Task: estimate the r2SCAN+rVV10 result for Zn (0001)/NiSi₂ (111) (fluorite type).
Answer: work of separation 1.41 J/m², work of adhesion (at most twice the metal's surface energy) 1.15 J/m², contact angle 0 degrees and spacing 2.29 Å

Task: estimate the HSE06 + spin-orbit coupling result for Ge₀.₉₃₇₅Si₀.₀₆₂₅/Cd₀.₆₂₅Zn₀.₃₇₅S, strained to Ge (110).
Answer: hole barrier from the first layer into the second 1.956 eV, theoretical first layer's gap 0.740 eV and theoretical second layer's gap 2.442 eV

Q: What does r2SCAN+rVV10 give for Pm-3m LaCd(111) on R-3m PtCoO2(0001)?
A: The work of separation is 4.79 J/m², the shortest distance across is 2.69 Å and the contact potential is -2.73 eV.

Task: estimate the r²SCAN result for Sb_Si at the graded SiO₂/Si(111) interface (1.95×10¹⁴ per cm²) (remark: a nearly equal site gives another shift; includes band bending; an idealized interface; this method failed its lab check).
Answer: potential step from the dopant (rise of SiO2's bands against Si's) -0.75 eV

Q: What does r2SCAN+rVV10 with HSE06 band edges give for cubic YNiBi (110) covered by cubic TbHg (110) (remark: this method failed a lab check: a barrier's change between two metals on one substrate; 4f levels left out)?
A: The electron barrier is 0.12 eV and the hole barrier is 0.10 eV.

Task: estimate the r2SCAN with HSE06 band edges result for AlN (101̄0) with a TaPd₂ overlayer (remark: this method failed its lab check).
Answer: electron barrier 2.90 eV and hole barrier 2.71 eV

Task: estimate the r²SCAN result for crystalline Ru3Re on amorphous Al2O3 (remark: a learned potential made the glass; this method failed its lab check).
Answer: effective work function 4.790 eV

Q: What does r²SCAN give for amorphous La0.7Al0.3O1.5 on GaN (remark: a learned potential made the glass)?
A: The insulator density is 5.406 g/cm³ and the insulator's optical permittivity is 3.782.

Q: What does r2SCAN+rVV10 give for monoclinic Ca₃V₂O₈ (100)/trigonal SrSb₂O₆ (101̄1)?
A: The work of separation is 1.32 J/m², the shortest distance across is 1.96 Å and the interface dipole is -0.30 eV.

Q: What does r2SCAN with hybrid band edges give for an amorphous SrZrO₃ gate dielectric on GaN (remark: a learned potential made the glass)?
A: The hole barrier is 0.844 eV.

Task: estimate the HSE06 with r2SCAN's spin-orbit shift result for MoS2 on SbI3.
Answer: theoretical lower sheet's gap 2.416 eV and theoretical upper sheet's gap 2.074 eV

Task: estimate the r2SCAN+rVV10 result for P-3m1 PtSe2(0001) on C2/c MgGeO3(11-1).
Answer: shortest distance across 2.52 Å and interface dipole -2.11 eV

Q: What does r²SCAN give for H-terminated diamond (001) with a Ru₂Si overlayer?
A: The interface energy is 2.34 J/m².

Q: What does r2SCAN+rVV10 give for orthorhombic LaRh (010)/monoclinic As₂S₃ (010)?
A: The shortest distance across is 2.29 Å and the interface dipole is -2.09 eV.

Q: What does r2SCAN+rVV10 give for Heusler Co₂MnSn (110)/tetragonal BaTiO₃ (100)?
A: The shortest distance across is 2.01 Å and the interface dipole is 0.27 eV.

Task: estimate the r²SCAN result for Pt2Si on Cd2SeTe(001).
Answer: interface energy 1.03 J/m²